Calculated properties

[PBEsol+D3] BeS3Zn2 (P3m1): computed min. direct gap = 2.667 eV
[DD-RSH-CAM] AlCdInTe4 (I-4), on the lattice of ZnInAlTe4: computed min. direct gap = 2.263 eV
[BEEF-vdW] Mg2C3 (Pnnm), -3.6% biaxial strain in the (001) plane: computed min. direct gap = 3.025 eV
[HSE06] As3Ga2In3P2 (C2): computed min. direct gap = 1.131 eV